Calculated properties

Al5AgMoW (space group P4/mmm) by r²SCAN (remark: without LO-TO splitting) → highest Γ-point phonon frequency 363 1/cm
IrLaSi3 (space group I4mm) by r²SCAN → density of electronic states g(E) within roughly 0.2 eV on either side of the Fermi level 0.305 states/eV per atom, direction-averaged Drude plasma frequency 4.053 eV, intraband plasma frequency ω_p (E ∥ ab) 4.042 eV, unscreened plasma frequency along c 4.074 eV, ρ_0λ averaged over transport directions 19.27 10⁻¹⁶ Ω m², resistivity–mean free path product in the basal plane 19.86 10⁻¹⁶ Ω m²
rock-salt MgS (space group Fm-3m), +2% biaxial strain in the (001) plane, other dimensions held by PBE → calculated lowest direct bandgap 3.497 eV
GaAl2N3 (space group I4/mmm), -1.5% biaxial strain in the (100) plane by r²SCAN → strain energy 8.437 meV per atom, average in-plane stress (σ_xx + σ_yy)/2 (tensile > 0) -10.62 GPa